First-principles data

Compound & measured & Theory & one-third of the trace of the high-frequency dielectric tensor & Mean long-wavelength refractive index & Optical anisotropy Δn (n$_{e}$ − n$_{o}$) \\
\hline
B1 barium monosulfide & electronic permittivity = 4.64 (rock-salt), refractive index = 2.155 (at 589 nm, 298 K) & GGA-PBEsol & 5.004 & 2.237 & 0.000 \\